La2NbO4 (space group Cm) by DFT (r2SCAN) → volume per atom 15.6 Å³/atom